Relaxed structures from a DFT study of these cases:
- an O vacancy with added H near the interface of orthorhombic Hf0.5Zr0.5O2(100) on amorphous SiO2
- an O vacancy near the interface of orthorhombic Hf0.5Zr0.5O2(100) on amorphous SiO2

They can include metastable forms and reference structures, such as a clean host or a free molecule. Learned potentials proposed many of the starting structures, and made any amorphous part.

A periodic cell (HHf25O173Si37Zr25, charge +1), relaxed in r2SCAN:
261
Lattice="11.3069 0 0 0.0483 11.343 0 0 0 25.8547" pbc="T T T"
O 11.184 10.258 0.017
O 6.738 1.04 0.132
O 2.886 5.992 0.146
O 9.312 1.836 0.245
O 4.958 7.642 0.232
O 0.362 6.756 0.276
O 7.278 8.829 0.257
O 2.445 10.898 0.35
O 4.9 4.103 0.382
Zr 9.121 4.083 0.91
Hf 1.102 4.958 0.942
Zr 2.424 1.819 0.952
Hf 3.556 9.276 1.037
Zr 11.295 8.579 1.154
Hf 5.92 2.75 1.326
Zr 4.648 5.819 1.283
Zr 6.833 10.68 1.266
Hf 10.466 0.587 1.424
Hf 8.242 7.364 1.365
O 8.8 10.716 1.736
O 4.259 1.577 1.776
O 10.921 3.656 1.813
O 6.604 6.173 1.837
O 1.86 8.422 1.862
O 7.687 3.297 2.401
O 5.322 10.064 2.402
O 0.932 1.065 2.46
O 2.028 3.382 2.451
O 9.914 7.903 2.526
O 3.198 5.56 2.646
O 8.903 5.579 2.562
O 6.489 1.002 2.732
O 4.159 7.894 2.651
O 11.041 10.207 2.673
O 0.697 6.104 2.918
O 5.286 4.01 2.989
O 7.49 8.636 2.961
O 3.007 10.71 3.023
O 9.782 1.598 3.098
Zr 4.596 0.489 3.609
Zr 0.258 2.83 3.607
Zr 7.059 5.093 3.625
Zr 2.42 7.308 3.601
Zr 9.263 9.674 3.698
Hf 5.651 8.569 3.946
Hf 7.948 1.793 4.004
Hf 3.429 4.055 4.008
Hf 10.301 6.278 3.993
Hf 1.252 10.862 3.971
O 3.492 1.964 4.46
O 10.329 4.219 4.51
O 5.815 6.506 4.457
O 1.243 8.771 4.493
O 8.088 11.078 4.518
O 0.501 1.261 5.034
O 7.293 3.534 5.048
O 9.571 8.067 5.038
O 5.06 10.316 5.028
O 2.749 5.792 5.117
O 1.676 3.534 5.241
O 8.462 5.811 5.207
O 6.175 1.276 5.334
O 3.938 8.063 5.259
O 10.706 10.361 5.268
O 4.682 4.232 5.717
O 0.178 6.497 5.712
O 6.958 8.792 5.671
O 2.464 11.06 5.721
O 9.162 1.994 5.755
Zr 2.299 1.778 6.284
Zr 9.101 4.063 6.282
Zr 4.567 6.325 6.269
Zr 0.07 8.608 6.256
Zr 6.847 10.868 6.278
Hf 10.362 0.611 6.6
Hf 8.121 7.407 6.571
Hf 3.645 9.658 6.605
Hf 5.852 2.857 6.656
Hf 1.357 5.114 6.651
O 6.424 6.218 7.107
O 1.918 8.537 7.136
O 4.127 1.727 7.193
O 10.941 3.955 7.169
O 8.674 10.82 7.173
O 0.813 1.113 7.617
O 9.878 7.945 7.637
O 7.612 3.421 7.724
O 3.138 5.636 7.701
O 5.393 10.219 7.661
O 8.78 5.672 7.834
O 11.034 10.198 7.834
O 4.27 7.964 7.871
O 6.515 1.145 7.993
O 1.974 3.378 7.965
O 0.742 6.261 8.345
O 7.505 8.547 8.33
O 9.75 1.742 8.427
O 5.226 3.939 8.437
O 3.049 10.8 8.386
Zr 6.935 5.214 8.898
Zr 2.492 7.418 8.874
Zr 9.204 9.734 8.885
Zr 4.724 0.627 8.966
Zr 0.148 2.869 8.954
Hf 1.199 10.82 9.148
Hf 10.196 6.424 9.167
Hf 3.413 4.026 9.344
Hf 5.695 8.701 9.28
Hf 7.916 1.922 9.352
O 5.673 6.594 9.694
O 1.221 8.769 9.685
O 10.314 4.364 9.835
O 3.501 1.955 10.002
O 8.277 11.278 9.98
O 0.592 1.196 10.149
O 9.605 8.153 10.24
O 2.703 5.808 10.28
O 5.142 10.451 10.263
O 7.277 3.704 10.431
O 8.392 5.984 10.389
O 10.703 10.372 10.375
O 3.877 8.187 10.562
O 6.177 1.454 10.661
O 1.579 3.527 10.681
O 7.013 8.961 10.941
O 11.295 6.547 11.023
O 9.165 2.223 11.142
O 4.629 4.281 11.081
O 2.279 10.847 11.168
Zr 4.459 6.388 11.447
Zr 2.147 1.558 11.53
Zr 9.029 4.293 11.492
Zr 0.122 8.666 11.462
Hf 9.99 0.429 11.666
Zr 6.728 10.966 11.7
Hf 1.198 5.254 11.841
Hf 8.229 7.573 11.828
Hf 5.913 3.056 12.11
O 6.38 6.387 12.165
Hf 3.354 9.474 12.288
O 1.818 8.187 12.354
O 10.838 4.014 12.57
O 8.455 11.143 12.601
O 0.242 1.511 12.693
O 2.988 5.786 12.883
O 9.867 8.214 12.892
O 10.964 10.355 12.948
O 3.439 1.178 13.049
O 8.776 5.835 12.983
O 5.084 10.452 13.08
O 6.054 1.308 13.184
O 7.457 3.824 13.229
O 4.601 7.737 13.21
O 1.836 3.353 13.383
Si 0.226 2.899 13.494
O 7.267 8.331 13.517
O 4.56 3.558 13.646
Si 6.109 7.255 13.581
Si 4.743 0.558 13.804
O 0.736 5.931 13.776
Si 10.3 9.32 14.024
Si 7.829 5.167 14.143
O 2.676 9.936 14.14
Si 2.196 6.333 14.225
Si 3.167 3.515 14.366
O 6.517 6.049 14.632
O 0.28 8.769 14.824
O 10.988 2.743 14.98
O 9.176 9.647 15.137
O 2.85 5.016 15.194
O 2.5 7.542 15.217
Si 1.836 9.052 15.174
O 4.678 0.697 15.435
O 8.748 4.949 15.449
O 2.894 2.545 15.623
O 8.862 1.277 15.913
O 0.111 0.323 15.972
Si 10.472 1.615 16.011
H 2.59 4.946 16.126
O 9.523 7.376 16.346
Si 4.135 1.868 16.435
O 5.21 3.088 16.605
Si 9.188 8.944 16.618
Si 9.42 5.794 16.677
O 1.746 9.707 16.666
O 10.793 5.084 17.165
Si 0.46 10.563 17.159
O 7.774 9.104 17.439
O 10.412 9.681 17.424
Si 8.629 1.839 17.453
O 10.259 2.246 17.534
O 7.654 3.095 17.524
O 3.648 1.453 17.924
Si 6.132 3.509 17.876
O 8.509 5.685 17.987
O 6.065 5.08 18.262
O 0.757 0.081 18.482
O 8.194 0.721 18.503
Si 10.728 4.332 18.703
Si 7.098 8.913 18.932
Si 7.321 5.819 19.032
O 5.642 2.606 19.115
O 1.029 4.518 19.122
O 5.5 9.138 19.237
Si 4.254 1.823 19.406
O 7.252 7.377 19.362
O 1.549 7.032 19.705
Si 8.5 0.039 19.947
O 7.896 9.909 19.929
Si 0.358 11.022 19.988
O 0.629 9.446 20.057
O 4.61 0.467 20.168
O 10.114 11.31 20.205
Si 1.431 5.53 20.31
O 3.348 2.691 20.443
O 7.573 5.063 20.428
Si 1.644 8.356 20.63
O 3.155 8.938 20.571
Si 4.769 8.884 20.69
O 2.86 5.182 20.949
O 1.104 0.499 21.111
O 7.906 0.966 21.106
O 5.23 4.269 21.256
O 5.212 7.482 21.374
Si 3.691 3.923 21.48
O 0.359 5.565 21.544
Si 6.717 4.622 21.726
Si 4.728 0.188 21.768
O 5.249 9.996 21.78
O 1.077 8.006 22.113
O 7.409 3.299 22.319
Si 7.288 1.698 22.382
O 3.314 0.372 22.472
O 5.752 1.205 22.495
Si 1.743 0.665 22.574
O 6.584 5.802 22.827
Si 0.512 6.622 22.775
Si 5.516 7.021 22.9
O 3.445 3.695 23.068
O 1.462 2.149 23.158
O 10.445 6.693 23.625
O 8.104 1.316 23.738
O 4.153 6.643 23.669
O 1.205 10.937 23.652
O 1.668 6.202 23.81
O 6.212 8.217 23.76
Si 2.567 2.858 24.149
Si 2.863 6.922 24.645
O 3.354 1.734 24.986
O 2.689 8.455 25.138
Si 7.938 1.857 25.236
Si 10.215 6.406 25.225
Si 1.134 11.092 25.244
Si 5.896 8.667 25.257
O 1.9 3.573 25.5
O 10.707 4.763 25.508
O 7.455 3.365 25.592
O 5.218 10.092 25.632
O 0.6 1.217 25.782
O 8.659 5.865 25.785
O 9.699 7.952 25.809

A periodic cell (HHf25O173Si37Zr25, charge +1), relaxed in r2SCAN:
261
Lattice="11.3069 0 0 0.0483 11.343 0 0 0 25.8547" pbc="T T T"
O 9.686 8.005 0.016
O 11.214 10.273 0.03
O 6.745 1.08 0.107
O 2.871 6.016 0.108
O 4.941 7.656 0.212
O 9.317 1.89 0.251
O 0.356 6.801 0.286
O 7.268 8.847 0.262
O 4.878 4.126 0.383
O 2.478 10.947 0.372
Zr 2.428 1.867 0.933
Zr 9.113 4.136 0.94
Hf 1.096 4.995 0.934
Hf 3.571 9.311 1.047
Zr 11.301 8.612 1.195
Zr 6.84 10.718 1.245
Hf 5.92 2.79 1.337
Zr 4.638 5.849 1.276
Hf 10.47 0.624 1.422
Hf 8.231 7.41 1.41
O 8.802 10.754 1.725
O 4.259 1.606 1.753
O 10.922 3.706 1.813
O 6.587 6.21 1.851
O 1.877 8.46 1.864
O 0.942 1.107 2.448
O 7.688 3.337 2.413
O 2.033 3.426 2.425
O 5.324 10.101 2.376
O 3.193 5.601 2.638
O 8.894 5.623 2.585
O 9.915 7.942 2.564
O 6.493 1.04 2.72
O 4.17 7.93 2.653
O 11.04 10.254 2.683
O 0.697 6.152 2.919
O 5.285 4.044 2.988
O 7.49 8.687 2.972
O 3.017 10.74 3.032
O 9.79 1.639 3.093
Zr 4.601 0.528 3.605
Zr 0.266 2.87 3.608
Zr 7.056 5.133 3.646
Zr 2.428 7.349 3.614
Zr 9.273 9.716 3.721
Hf 7.953 1.833 4.01
Hf 3.433 4.098 4.01
Hf 10.309 6.319 4.015
Hf 5.654 8.611 3.954
Hf 1.261 10.905 3.978
O 3.495 2.006 4.446
O 10.339 4.256 4.513
O 5.824 6.551 4.467
O 1.246 8.814 4.491
O 8.094 11.123 4.517
O 0.51 1.305 5.033
O 5.071 10.36 5.019
O 7.301 3.575 5.056
O 2.76 5.834 5.116
O 9.576 8.112 5.06
O 1.685 3.577 5.238
O 8.474 5.848 5.225
O 6.184 1.32 5.329
O 3.946 8.106 5.262
O 10.719 10.406 5.276
O 4.691 4.273 5.712
O 0.192 6.541 5.718
O 6.966 8.833 5.675
O 2.474 11.105 5.722
O 9.172 2.035 5.757
Zr 2.31 1.822 6.289
Zr 9.113 4.103 6.3
Zr 4.578 6.368 6.282
Zr 0.081 8.653 6.273
Zr 6.858 10.912 6.285
Hf 10.373 0.657 6.614
Hf 8.128 7.449 6.591
Hf 3.655 9.702 6.611
Hf 5.864 2.901 6.662
Hf 1.369 5.157 6.663
O 6.433 6.256 7.115
O 1.933 8.577 7.131
O 4.14 1.767 7.187
O 10.953 4.001 7.177
O 8.687 10.86 7.174
O 0.83 1.159 7.622
O 9.895 7.983 7.649
O 7.627 3.461 7.73
O 3.15 5.681 7.703
O 5.404 10.264 7.655
O 11.047 10.245 7.841
O 8.784 5.716 7.859
O 4.284 8.008 7.876
O 6.535 1.187 7.986
O 1.99 3.423 7.969
O 7.517 8.594 8.332
O 9.768 1.784 8.436
O 5.24 3.978 8.437
O 0.756 6.298 8.353
O 3.063 10.843 8.387
Zr 6.943 5.251 8.922
Zr 2.509 7.464 8.887
Zr 9.222 9.771 8.892
Zr 4.747 0.671 8.967
Zr 0.172 2.916 8.973
Hf 10.213 6.457 9.188
Hf 1.22 10.869 9.161
Hf 5.708 8.737 9.291
Hf 7.931 1.965 9.359
Hf 3.426 4.074 9.364
O 5.7 6.642 9.702
O 1.222 8.811 9.667
O 10.318 4.395 9.847
O 3.522 1.996 10.007
O 8.288 11.316 9.98
O 0.617 1.249 10.162
O 9.609 8.19 10.246
O 2.73 5.861 10.28
O 5.176 10.496 10.252
O 7.304 3.742 10.441
O 8.416 6.013 10.43
O 10.715 10.418 10.381
O 6.189 1.497 10.643
O 3.894 8.242 10.572
O 1.61 3.582 10.695
O 11.317 6.589 11.033
O 7.033 8.985 10.955
O 4.658 4.329 11.076
O 9.179 2.255 11.163
O 2.277 10.88 11.157
Zr 2.189 1.595 11.545
Zr 9.05 4.324 11.521
Zr 4.465 6.44 11.469
Zr 0.138 8.705 11.454
Hf 10.014 0.464 11.681
Zr 6.761 11.001 11.681
Hf 1.242 5.326 11.882
Hf 8.24 7.598 11.851
Hf 5.917 3.088 12.122
O 6.396 6.417 12.186
O 1.822 8.259 12.327
Hf 3.355 9.528 12.324
O 10.877 4.049 12.569
O 8.485 11.166 12.608
O 0.262 1.531 12.709
O 3.013 5.864 12.874
O 9.899 8.22 12.898
O 3.484 1.081 13.015
O 10.98 10.379 12.977
O 8.791 5.851 13.053
O 5.159 10.432 13.079
O 6.103 1.31 13.154
O 4.622 7.792 13.215
O 7.459 3.845 13.264
O 1.907 3.323 13.382
Si 0.301 2.942 13.463
O 7.298 8.343 13.549
O 4.576 3.506 13.627
Si 6.115 7.292 13.596
Si 4.81 0.541 13.784
O 0.805 5.908 13.819
Si 10.328 9.318 14.029
Si 7.804 5.19 14.181
O 2.688 9.932 14.191
Si 3.215 3.594 14.442
Si 2.283 6.202 14.361
O 6.497 6.081 14.653
O 0.283 8.778 14.872
O 11.028 2.785 14.957
O 9.182 9.624 15.136
O 2.914 4.975 15.228
O 2.516 7.525 15.246
Si 1.857 9.013 15.207
O 4.804 0.658 15.417
O 2.996 2.465 15.593
O 8.638 4.951 15.563
O 0.2 0.365 16.029
Si 10.589 1.647 15.972
O 9.01 1.291 16.069
Si 4.245 1.835 16.395
O 9.414 7.353 16.484
O 5.346 3.043 16.589
Si 9.158 8.954 16.62
Si 9.422 5.766 16.74
O 1.743 9.692 16.713
O 10.919 5.118 16.85
Si 0.456 10.54 17.192
H 1.438 3.413 17.257
O 7.741 9.19 17.418
O 10.395 9.675 17.413
O 10.422 2.537 17.493
Si 8.772 1.883 17.57
O 7.737 3.047 17.651
Si 0.172 3.921 17.762
O 3.79 1.396 17.896
Si 6.198 3.528 17.87
O 6.273 5.115 18.172
O 8.841 5.442 18.219
O 0.585 0.113 18.527
O 8.646 0.749 18.647
Si 7.091 8.866 18.893
O 5.671 2.695 19.143
Si 7.498 5.763 19.067
O 5.478 8.883 19.166
O 0.2 4.21 19.34
O 7.507 7.353 19.256
Si 4.352 1.781 19.385
O 1.036 6.72 19.596
O 0.919 9.352 19.809
O 7.709 9.976 19.905
Si 0.383 10.844 20.017
O 4.796 0.44 20.138
Si 8.652 11.268 20.057
Si 0.906 5.281 20.344
O 3.147 8.166 20.315
O 3.365 2.572 20.398
Si 1.544 8.025 20.431
O 10.135 10.803 20.407
O 7.489 5.031 20.502
Si 4.691 8.544 20.568
O 2.403 4.885 20.754
O 1.08 0.365 21.132
O 4.96 4.517 21.102
O 8.097 0.966 21.154
Si 3.504 3.895 21.367
O 5.408 7.327 21.351
O 4.806 9.744 21.643
Si 6.468 4.568 21.683
O 0.061 5.435 21.709
Si 4.749 11.34 21.703
O 0.92 7.896 21.925
O 6.912 3.103 22.165
O 3.34 0.465 22.38
Si 7.242 1.551 22.381
O 5.913 0.656 22.538
Si 1.757 0.637 22.569
Si 0.388 6.616 22.794
O 6.456 5.618 22.92
Si 5.52 6.949 22.929
O 3.349 3.713 22.976
O 1.417 2.124 23.111
O 4.081 6.718 23.606
O 8.136 1.455 23.729
O 10.368 6.805 23.68
O 1.291 10.91 23.676
O 1.609 6.282 23.777
O 6.24 8.151 23.765
Si 2.506 2.877 24.102
Si 2.819 6.976 24.63
O 3.325 1.775 24.935
O 2.664 8.501 25.14
Si 7.944 1.925 25.245
Si 5.9 8.668 25.246
Si 10.185 6.467 25.272
Si 1.167 11.102 25.264
O 1.856 3.61 25.449
O 10.684 4.821 25.511
O 7.449 3.423 25.617
O 5.224 10.101 25.591
O 0.609 1.232 25.765
O 8.638 5.917 25.819

A periodic cell (HHf25O173Si37Zr25, charge +2, net moment 1 μB), relaxed in r2SCAN:
261
Lattice="11.3069 0 0 0.0483 11.343 0 0 0 25.8547" pbc="T T T"
O 9.686 7.991 0.003
O 11.211 10.267 0.026
O 6.741 1.073 0.116
O 2.872 6.011 0.096
O 4.943 7.653 0.208
O 9.316 1.882 0.259
O 0.36 6.791 0.274
O 7.269 8.843 0.265
O 4.876 4.119 0.385
O 2.474 10.94 0.369
Zr 2.426 1.856 0.934
Zr 9.115 4.124 0.937
Hf 1.098 4.991 0.937
Hf 3.568 9.303 1.041
Zr 11.298 8.601 1.184
Hf 5.916 2.781 1.337
Zr 4.634 5.845 1.269
Zr 6.836 10.71 1.251
Hf 10.469 0.613 1.422
Hf 8.23 7.397 1.401
O 8.8 10.745 1.731
O 4.256 1.597 1.758
O 10.923 3.7 1.817
O 6.583 6.202 1.852
O 1.874 8.45 1.861
O 0.939 1.096 2.449
O 7.684 3.327 2.415
O 2.031 3.411 2.436
O 5.32 10.091 2.38
O 3.184 5.588 2.629
O 8.892 5.613 2.584
O 4.169 7.916 2.649
O 9.912 7.932 2.556
O 6.49 1.029 2.727
O 11.041 10.24 2.68
O 0.693 6.145 2.918
O 5.281 4.033 2.995
O 7.488 8.674 2.974
O 3.013 10.729 3.032
O 9.788 1.629 3.096
Zr 4.596 0.518 3.604
Zr 0.262 2.859 3.606
Zr 7.051 5.122 3.64
Zr 2.425 7.339 3.605
Zr 9.269 9.705 3.712
Hf 5.651 8.6 3.949
Hf 7.95 1.823 4.008
Hf 3.428 4.086 4.005
Hf 10.304 6.309 4.009
Hf 1.257 10.894 3.973
O 3.492 1.995 4.452
O 10.335 4.248 4.517
O 5.818 6.538 4.473
O 1.244 8.801 4.494
O 8.093 11.112 4.522
O 0.508 1.292 5.033
O 5.068 10.348 5.02
O 7.297 3.565 5.06
O 2.757 5.822 5.117
O 9.574 8.1 5.057
O 1.681 3.565 5.245
O 8.466 5.839 5.224
O 6.181 1.31 5.336
O 3.941 8.095 5.262
O 10.713 10.393 5.273
O 4.685 4.261 5.722
O 0.185 6.527 5.723
O 6.961 8.821 5.679
O 2.469 11.091 5.725
O 9.168 2.026 5.761
Zr 2.306 1.808 6.284
Zr 9.108 4.093 6.291
Zr 4.573 6.356 6.274
Zr 0.078 8.64 6.262
Zr 6.855 10.899 6.279
Hf 10.37 0.643 6.604
Hf 8.125 7.438 6.583
Hf 3.652 9.689 6.604
Hf 5.859 2.889 6.66
Hf 1.365 5.144 6.659
O 6.426 6.248 7.125
O 1.929 8.564 7.138
O 4.137 1.756 7.19
O 10.949 3.989 7.18
O 8.682 10.85 7.182
O 0.821 1.148 7.621
O 9.889 7.974 7.65
O 7.619 3.453 7.738
O 3.145 5.667 7.715
O 5.399 10.251 7.655
O 11.045 10.23 7.836
O 8.781 5.705 7.854
O 4.281 7.994 7.878
O 6.532 1.173 7.995
O 1.985 3.411 7.98
O 7.514 8.577 8.342
O 9.761 1.773 8.439
O 0.753 6.285 8.361
O 3.059 10.83 8.389
O 5.233 3.966 8.457
Zr 6.939 5.245 8.91
Zr 2.504 7.452 8.878
Zr 9.22 9.759 8.885
Zr 4.739 0.655 8.957
Zr 0.158 2.907 8.963
Hf 1.21 10.853 9.148
Hf 10.204 6.45 9.177
Hf 5.702 8.726 9.285
Hf 7.928 1.957 9.353
Hf 3.416 4.064 9.36
O 5.68 6.617 9.719
O 1.223 8.798 9.677
O 10.307 4.386 9.846
O 3.514 1.985 10.001
O 8.298 11.311 9.999
O 0.609 1.232 10.155
O 5.179 10.485 10.249
O 2.724 5.854 10.309
O 9.609 8.181 10.252
O 8.404 6.009 10.425
O 10.715 10.402 10.377
O 7.289 3.736 10.454
O 3.895 8.229 10.575
O 6.191 1.486 10.653
O 1.596 3.577 10.709
O 11.298 6.577 11.034
O 7.027 8.976 10.961
O 4.63 4.298 11.122
O 9.174 2.255 11.168
O 2.281 10.865 11.166
Zr 2.175 1.584 11.515
Zr 9.047 4.324 11.515
Zr 4.464 6.428 11.472
Zr 0.134 8.692 11.451
Hf 9.996 0.453 11.666
Zr 6.761 10.983 11.68
Hf 1.237 5.337 11.875
Hf 8.237 7.592 11.85
Hf 5.941 3.078 12.092
O 6.39 6.406 12.193
O 1.831 8.191 12.324
Hf 3.345 9.495 12.306
O 10.875 4.066 12.574
O 8.478 11.161 12.619
O 0.253 1.533 12.705
O 9.891 8.22 12.902
O 3.458 1.158 13.026
O 3.046 5.753 12.957
O 10.981 10.377 12.965
O 8.788 5.851 13.053
O 5.112 10.454 13.073
O 6.097 1.315 13.161
O 4.608 7.775 13.217
O 7.462 3.838 13.267
Si 0.285 2.942 13.447
O 1.896 3.336 13.399
O 7.283 8.345 13.549
Si 6.11 7.285 13.599
Si 4.778 0.573 13.749
O 4.625 3.498 13.72
O 0.786 5.955 13.805
Si 10.319 9.327 14.022
Si 7.802 5.187 14.178
O 2.664 9.95 14.166
Si 3.214 3.768 14.327
Si 2.245 6.251 14.375
O 6.493 6.075 14.658
O 0.273 8.794 14.876
O 11.047 2.795 14.961
O 9.176 9.643 15.131
Si 1.844 9.049 15.202
O 2.825 5.002 15.294
O 2.513 7.561 15.256
O 4.722 0.735 15.393
O 8.64 4.955 15.564
O 2.96 2.592 15.675
O 0.202 0.388 16.03
Si 10.575 1.656 15.963
O 8.999 1.309 16.074
H 2.336 3.007 16.313
Si 4.312 1.872 16.437
O 9.407 7.368 16.477
O 5.365 3.092 16.604
Si 9.153 8.972 16.615
Si 9.419 5.784 16.731
O 1.746 9.728 16.706
O 10.935 5.147 16.83
Si 0.451 10.556 17.198
O 7.741 9.209 17.416
O 10.394 9.69 17.407
O 10.432 2.553 17.487
Si 8.774 1.887 17.584
O 7.748 3.059 17.666
Si 0.174 3.942 17.732
O 3.761 1.474 17.901
Si 6.225 3.562 17.904
O 6.299 5.143 18.199
O 8.869 5.445 18.22
O 0.581 0.135 18.527
O 8.661 0.753 18.655
Si 7.103 8.878 18.896
O 5.676 2.701 19.146
Si 7.539 5.787 19.089
O 5.491 8.87 19.161
O 0.319 4.202 19.302
O 7.556 7.375 19.261
Si 4.348 1.81 19.415
O 1.075 6.736 19.575
O 0.951 9.373 19.796
O 7.703 9.995 19.907
Si 0.393 10.855 20.02
O 4.767 0.441 20.116
Si 8.665 11.269 20.069
Si 0.971 5.303 20.333
O 3.163 8.184 20.337
O 3.37 2.604 20.419
Si 1.56 8.043 20.429
O 10.144 10.784 20.402
O 7.529 5.049 20.516
Si 4.713 8.546 20.573
O 2.467 4.935 20.764
O 1.076 0.389 21.131
O 5.01 4.502 21.125
O 8.124 0.974 21.162
Si 3.539 3.923 21.399
O 5.426 7.324 21.351
O 4.857 9.756 21.633
Si 4.706 0.004 21.693
Si 6.517 4.582 21.708
O 0.09 5.431 21.675
O 0.906 7.901 21.907
O 6.986 3.126 22.184
O 3.339 0.447 22.37
Si 7.267 1.563 22.386
O 5.908 0.707 22.502
Si 1.76 0.644 22.57
Si 0.392 6.611 22.777
O 6.487 5.638 22.936
Si 5.534 6.958 22.934
O 3.366 3.731 22.999
O 1.437 2.135 23.108
O 4.093 6.716 23.601
O 8.137 1.425 23.742
O 10.37 6.775 23.665
O 1.286 10.916 23.671
O 1.62 6.286 23.753
O 6.243 8.167 23.763
Si 2.519 2.879 24.114
Si 2.824 6.973 24.619
O 3.333 1.769 24.938
O 2.667 8.497 25.133
Si 5.902 8.67 25.248
Si 7.943 1.913 25.253
Si 10.187 6.451 25.262
Si 1.164 11.098 25.26
O 1.862 3.603 25.459
O 10.687 4.808 25.512
O 7.448 3.412 25.616
O 5.224 10.101 25.597
O 0.607 1.227 25.765
O 8.639 5.904 25.815
